a +2.2% strained Pd/Pd/Pt(111) slab with adsorbed O atoms was studied in BEEF-vdW (VASP, free layers: 2, k points: 12, layers: 4), where its O adatom adsorption energy (1/4 ML) equals -1.22 eV, its differential O adsorption energy from 1/4 to 1/2 ML equals -0.66 eV and its differential adsorption energy of oxygen on going from 1/2 to 1 monolayer equals 0.43 eV.

Within r2SCAN (VASP, four layers), an oxygen adlayer on a Pd(111) slab strained by +10% is found to have an O adatom adsorption energy (1/4 ML) of -1.67 eV and a change in surface work function upon adsorption of 1/4 ML of 0.57 eV.

oxygen adsorbed on a single atomic layer of molybdenum over palladium on platinum (111) was studied in the mean of r2SCAN and BEEF-vdW, where its O adatom adsorption energy (1/4 ML) equals -4.16 eV, its differential O adsorption energy from 1/4 to 1/2 ML equals -4.12 eV and its energy change ΔE for reversing the order of the top two layers beneath an oxygen adlayer equals 0.64 eV per atom.

Within r2SCAN (VASP, free layers: 2, k points: 12, layers: 4), oxygen on a monolayer of Tc on Rh on Re(0001) is found to have an O adatom adsorption energy (1/4 ML) of -4.10 eV and a change in surface work function upon adsorption of 1/4 ML of -0.06 eV.

an oxygen adlayer on a Re(0001) slab strained by -0.4% was studied in the mean of r2SCAN and BEEF-vdW, where its O adatom adsorption energy (1/4 ML) equals -3.53 eV, its differential O adsorption energy from 1/4 to 1/2 ML equals -3.40 eV, its differential adsorption energy of oxygen on going from 1/2 to 1 monolayer equals -2.97 eV, its change in surface work function upon adsorption of 1/4 ML equals 0.16 eV, its perpendicular O vibrational frequency at 1/4 ML equals 548 cm-1 and its energy change ΔE for reversing the order of the top two layers beneath an oxygen adlayer equals 0.00 eV per atom.

Within HSE06 (VASP), an oxygen adlayer on an Ag(111) slab strained by +5% is found to have an O adatom adsorption energy (1/4 ML) of 0.11 eV, a differential O adsorption energy from 1/4 to 1/2 ML of 0.94 eV and a change in surface work function upon adsorption of 1/4 ML of 0.98 eV.

Within the mean of r2SCAN and BEEF-vdW, oxygen on Cu(111) is found to have an O adatom adsorption energy (1/4 ML) of -1.55 eV, a differential O adsorption energy from 1/4 to 1/2 ML of -0.22 eV, a differential adsorption energy of oxygen on going from 1/2 to 1 monolayer of 1.20 eV, a change in surface work function upon adsorption of 1/4 ML of 0.98 eV, a perpendicular O vibrational frequency at 1/4 ML of 461 cm-1 and an energy change ΔE for reversing the order of the top two layers beneath an oxygen adlayer of 0.00 eV per atom.

Within the mean of r2SCAN and BEEF-vdW, O adsorbed on monolayer Mo on Os(0001) is found to have an O adatom adsorption energy (1/4 ML) of -4.34 eV, a change in surface work function upon adsorption of 1/4 ML of -0.05 eV and an energy change ΔE for reversing the order of the top two layers beneath an oxygen adlayer of 0.68 eV per atom.

Within PET-MAD (a learned potential), adsorbed oxygen on a single-layer Ir skin on Pd(111) (slab strained by -3%) is found to have an O adatom adsorption energy (1/4 ML) of -3.50 eV, a differential O adsorption energy from 1/4 to 1/2 ML of -2.72 eV, a differential adsorption energy of oxygen on going from 1/2 to 1 monolayer of -0.95 eV and a perpendicular O vibrational frequency at 1/4 ML of 553 cm-1.

oxygen on a monolayer of Rh on Pt(111) at -1.3% strain was studied in HSE06 (our DFT code, free layers: 2, k points: 24, layers: 4), where its O adatom adsorption energy (1/4 ML) equals -2.66 eV and its change in surface work function upon adsorption of 1/4 ML equals 0.85 eV.

oxygen adsorbed on a single atomic layer of copper over ruthenium on rhodium (111) was studied in the mean of r2SCAN and BEEF-vdW, where its O adatom adsorption energy (1/4 ML) equals -2.01 eV, its differential O adsorption energy from 1/4 to 1/2 ML equals -0.79 eV and its energy change ΔE for reversing the order of the top two layers beneath an oxygen adlayer equals -0.074 eV per atom.

Within r2SCAN (VASP, free layers: 2, layers: 4, spin orbit: True), the O-covered Ir–Os–Ir(111) surface is found to have an O adatom adsorption energy (1/4 ML) of -1.44 eV and a perpendicular O vibrational frequency at 1/4 ML of 477 cm-1.

Within BEEF-vdW (VASP, free layers: 3, k points: 12, layers: 6), oxygen on a monolayer of Re on Pt(111) at +3% strain is found to have an O adatom adsorption energy (1/4 ML) of -3.74 eV and a differential O adsorption energy from 1/4 to 1/2 ML of -3.45 eV.

Within r2SCAN (VASP, four layers), oxygen on a monolayer of Rh on Os(0001) at -1.3% strain is found to have an O adatom adsorption energy (1/4 ML) of -1.99 eV and a perpendicular O vibrational frequency at 1/4 ML of 524 cm-1.

O on the Pd(111)-supported Ir monolayer with an interlayer of Pt (slab strained by +4%) was studied in the mean of r2SCAN and BEEF-vdW, where its O adatom adsorption energy (1/4 ML) equals -2.56 eV, its differential O adsorption energy from 1/4 to 1/2 ML equals -1.73 eV, its differential adsorption energy of oxygen on going from 1/2 to 1 monolayer equals -1.30 eV, its change in surface work function upon adsorption of 1/4 ML equals -0.05 eV, its perpendicular O vibrational frequency at 1/4 ML equals 379 cm-1 and its energy change ΔE for reversing the order of the top two layers beneath an oxygen adlayer equals 0.21 eV per atom.

oxygen on a monolayer of Co on Ni(111) at -3.5% strain was studied in r2SCAN (our DFT code, four layers), where its O adatom adsorption energy (1/4 ML) equals -2.60 eV and its change in surface work function upon adsorption of 1/4 ML equals 0.69 eV.